DFT results

- BiScO4 [I-4m2]: HSE06 hybrid DFT theoretical bandgap 2.79 eV
- La2LuYTi4O10S4 [Amm2]: r2SCAN meta-GGA net magnetization 0.00 Bohr magnetons per atom
- Ag2NbSbO6 [R3]: Meep, on r2SCAN with the gap of HSE06 polarization extinction ratio (PER) of the wire grid at 193 nm 24.3 dB, TM transmittance of the wire-grid polarizer at 193 nm 33 %
- Tl2WO3(TeO3) [P213]: r2SCAN meta-GGA formation energy from the elements -1.52 eV/atom
- Sc2Si2Se [P-6m2], (11-24) surface: r2SCAN meta-GGA specific surface energy 0.76 J/m2
- Cs2SrSiSe4 [P21/c]: r2SCAN meta-GGA crystallographic density Dx 4.27 g/cm3, E_compound − E_competing phases 5 meV/atom, cohesive energy Ec 3.72 eV/atom
- Pb4Sn2TaAsO13 [P21], temperature: 500: Boltzmann equation in r2SCAN orientation-averaged phonon thermal conductivity at 500 K from r²SCAN Boltzmann transport calculations 1.09 W m-1 K-1, lattice contribution to the thermal conductivity along the least conducting axis at 500 K, calculated by solving the BTE with the r²SCAN functional 1.06 W m-1 K-1, r2SCAN Boltzmann-transport lattice thermal conductivity anisotropy (highest/lowest direction) at 500 K 1.05, mean relative spectral width of the phonon modes at 500 K from Boltzmann transport theory at the r²SCAN level 6.87 %, off-diagonal share of the lattice thermal conductivity at 500 K from r2SCAN Boltzmann transport 68.92 %
- KAl2GeAs [Pnma]: r2SCAN+rVV10 bulk modulus K 53 GPa
- Sc3B3N [C2/m], (13-2) surface: DFT (PBEsol) specific surface energy 2.01 J/m2
- MgNiPt2O6 [R3], temperature: 300: r2SCAN+U (remark: without scattering by spins) r2SCAN+U Boltzmann-transport lattice thermal conductivity κl along the highest-κ direction at 300 K 41.07 W m-1 K-1, average κL at 300 K without isotope scattering (r2SCAN+U, phonon BTE) 38.37 W m-1 K-1, BTE-calculated LTC along the a axis at 300 K using r2SCAN+U 36.19 W m-1 K-1, κ_lat,b (300 K, BTE, r²SCAN+U) 36.19 W m-1 K-1, phonon thermal conductivity in the c direction at 300 K from the BTE with r2SCAN+U force constants 41.07 W m-1 K-1
- Zn4H2SCl4 [Cmc21]: HSE06 hybrid DFT formation energy from the elements -0.86 eV/atom
- platinum(IV) sulfide [Fd-3m]: r2SCAN with spin-orbit coupling VBM spin splitting (r2SCAN) 0.000 meV, linear spin-splitting coefficient at the valence band maximum (r2SCAN) 0.00 eV Å, Rashba character of the spin texture around the valence band maximum in r²SCAN 0.00 %, conduction-band-edge spin splitting calculated with r²SCAN 0.000 meV, linear-in-k spin-splitting parameter of the conduction band edge from r²SCAN 0.00 eV Å